AlB2-type TiB2 in P6/mmm
functional: TPSS
density of states N(E) averaged over approximately EF ± 0.4 eV: 0.142 states/eV per atom